Nb2AuB [Cmcm] was studied in r2SCAN, where its density equals 11.24 g/cm^3, its energy relative to competing phases equals 84 meV per atom, its E_coh equals 6.05 eV per atom and its electronic DOS g(E_F) equals 0.53 per eV per atom.
Within r2SCAN, PdTi39N40 [I4] is found to have an average volume per atom of 9.6 Å3/atom.
Within r2SCAN, the (001) surface of Ti8N5 [P-4m2] is found to have a surface formation energy of 1.82 J/m².
GaHf3Ge3SiTe [I-4m2] was studied in r2SCAN+rVV10, where its density equals 9.58 g/cm^3, its energy relative to competing phases equals 34 meV per atom, its E_coh equals 5.34 eV per atom and its electronic DOS g(E_F) equals 0.28 per eV per atom.
Sn16Al31CuTe16 [P2] was studied in HSEsol, where its enthalpy of formation equals -0.15 eV per atom.
garnet-type Cr2Sr3Ge3O12 was studied in a learned potential, on slabs that it relaxed and DFT didn't, where its ⟨γ⟩_Wulff (MLIP-relaxed slabs, not DFT-relaxed) equals 1.56 J/m², its Wulff area fraction of the main facet family from slabs relaxed with a machine-learning potential but not with DFT equals 62 %, its equilibrium morphology flatness from MLFF-optimised slabs without DFT re-optimisation equals 1, its Wulff shape elongation (MLIP-relaxed slabs, no DFT relaxation) equals 1 and its sphericity of the equilibrium crystal shape from slabs relaxed with a machine-learning potential rather than DFT equals 0.95.
CuHf [Cmcm] was studied in r2SCAN, where its enthalpy of formation equals -0.13 eV per atom.
Within r2SCAN, δ-SnAu [P6_3/mmc] is found to have a density of 11.39 g/cm^3, an energy relative to competing phases of -33 meV per atom, an E_coh of 3.47 eV per atom and an electronic DOS g(E_F) of 0.32 per eV per atom. In experiments on it, the density is 11.74 g/cm³ (δ, NiAs type).